Computed values

compound; system; functional; remark; average V nearest-neighbor distance [Å]; minimum nearest-neighbor bond length d_min of V [Å]; longest V nearest-neighbor bond length [Å]; V displacement from the substitutional site [Å]; magnetic moment per dopant atom [Bohr magnetons]; mean radius R1 of the replaced atom's first coordination shell in the dopant-free host [Å]
3C-SiC:V (F-43m, [V] = 1.5×10²¹ cm⁻³, 3.12% of C sites); periodic impurity array (q = 0), undoped r2SCAN latt. params., site sym. 3m; r²SCAN; not checked against measurements; 2.296; 2.169; 2.964; 1.33; 2.96; 1.887